Computed values

According to DD-RSH-CAM, the F<sub>O</sub> defect in Ag<sub>2</sub>SO<sub>3</sub> (silver(I) sulfite) in P2<sub>1</sub>/c, monoclinic (site 4e at 0.35 0.22 0.78) (remark: further charges may be stable) has a transition level above valence band (+1/-1) of 2.93 eV and a transition level below conduction band (+1/-1) of 1.79 eV.
According to r2SCAN with HSE06 band edges, P on S's site in CaCu2S2 in P-3m1 has a transition level above valence band (0/-1) of 0.18 eV and a transition level below conduction band (0/-1) of 2.24 eV.
According to PBE0, Ge on Al's site next to Zn on Al's site in α-Al2O3 in R-3c has a transition level above valence band (+2/+1) of 0.46 eV, a transition level above valence band (+1/0) of 0.80 eV and a transition level above valence band (0/-2) of 6.51 eV.
According to DD-RSH-CAM, the N<sub>O</sub> defect in BaLa<sub>2</sub>PdO<sub>5</sub> in P4/mbm, tetragonal (site 8k at 0.36 0.86 0.24) has a transition level above valence band (+1/0) of 1.75 eV, a transition level below conduction band (+1/0) of 3.65 eV, a transition level above valence band (0/-1) of 2.41 eV and a transition level below conduction band (0/-1) of 2.98 eV.
According to r2SCAN+rVV10 with HSE06 band edges, the F<sub>S</sub> defect in Rb<sub>2</sub>AgNbS<sub>4</sub> in Fddd, orthorhombic has a transition level above valence band (+1/0) of 1.76 eV, a transition level below conduction band (+1/0) of 1.37 eV, a transition level above valence band (0/-1) of 2.66 eV and a transition level below conduction band (0/-1) of 0.47 eV.
At the HSE06 level, the Be<sub>Ga</sub>-V<sub>Ga</sub> complex in monoclinic gallium sesquioxide (remark: Be_Ga–v_Ga(-4) may not be converged; Be_Ga–v_Ga can rearrange into a lower defect) shows a transition level above valence band (-3/-4) of 2.54 eV and a transition level below conduction band (-3/-4) of 1.65 eV.
According to r2SCAN with HSE06 band edges, V vacancy in GaVO4 in C2/m has a transition level above valence band (+3/+2) of 0.51 eV, a transition level below conduction band (+3/+2) of 3.20 eV, a transition level above valence band (0/-1) of 1.68 eV, a transition level below conduction band (0/-1) of 2.03 eV, a transition level above valence band (-4/-5) of 2.65 eV and a transition level below conduction band (-4/-5) of 1.06 eV.
According to r2SCAN+rVV10 with HSE06 band edges, N on S's site in Ac3Si2S8I in C2/c (site 8f at 0.15 0.1 0.85) (remark: further charges may be stable) has a transition level above valence band (0/-1) of 0.81 eV and a transition level below conduction band (0/-1) of 3.19 eV.